First-principles data

Calculations on ScC₂ [C2/c, monoclinic] with PET-OMat-S (machine-learned potential) yield a bulk modulus of 97 GPa.